First-principles data

When the 90 O atoms in amorphous In-Ga-Zn-O (In:Ga:Zn = 5:1:6) (defect-free, quenched sample 3) is calculated with r2SCAN (remark: not checked against measurements; a learned potential made the glass), the mean initial-state O 1s BE shift of the 3 atoms with 4 Zn nearest neighbors (vs. the overall O mean) is 0.04 eV.